[PBE] CuBiO₂ (space group P4mm): DOS within ~0.2 eV of E_F = 0.183 states/eV per atom, mean Fermi velocity ⟨v_F⟩ = 5.251 10⁵ m/s
[LDA] TaSi₂ (space group Cmcm): DOS within ~0.2 eV of E_F = 0.428 states/eV per atom
[WC] Cu3Au5 (space group I4/mmm), -2.4% uniaxial strain along [110], other dimensions held: DOS within ~0.2 eV of E_F = 0.275 states/eV per atom
[r²SCAN+rVV10] TiMoSe₄ (space group P6̄m2): DOS within ~0.2 eV of E_F = 0.174 states/eV per atom
[r2SCAN] TaCoNiAl (space group P4mm): DOS within ~0.2 eV of E_F = 0.641 states/eV per atom, mean Fermi velocity ⟨v_F⟩ = 3.720 10⁵ m/s
[revPBE] NbWAsP₃ (space group Cm), under 16 GPa: DOS within ~0.2 eV of E_F = 0.351 states/eV per atom
[PBEsol] SrFeNO₂ (space group P4/mmm): DOS within ~0.2 eV of E_F = 0.436 states/eV per atom, spin polarisation in the vicinity of the Fermi level = -13.56 %, max. atomic spin moment m_s = 1.918 μ_B
[r2SCAN] Sn₂CGe (space group P3m1): DOS within ~0.2 eV of E_F = 0.133 states/eV per atom